formula & symmetry & case & theory & remark & result \\
\hline
4H-SiC & P63mc & B on C's site next to interstitial H, 4H polytype, charge -1, spin 1/2, on the quasi-cubic site of C, about Cs symmetry, nucleus: B with 1 H at 1.31 Å and 4 Si at 1.93 to 1.99 Å, part of the defect, 1.31 Å from the atom with the most spin & PBEsol on HSE06 geometries & this charge is never the stable one & quadrupole coupling eQVzz/h of ¹¹B 1.12 MHz; net spin on the atom (in its Voronoi cell) 0.066 electrons \\
sinoite (disilicon dinitride oxide) & - & H$_{i}$–B$_{Si}$ complex, charge +1, spin 1/2, about C1 symmetry, nucleus: B with 1 O at 1.43 Å and 3 N at 1.52 to 1.70 Å, part of the defect, 1.64 Å from the atom with the most spin & HSE06 & - & quadrupole coupling eQVzz/h of ¹¹B -1.25 MHz; field-gradient asymmetry η 0.80; net spin on the atom (in its Voronoi cell) -0.013 electrons; net s spin on the atom (in its PAW sphere) -0.004 electrons; net p spin on the atom (in its PAW sphere) -0.013 electrons \\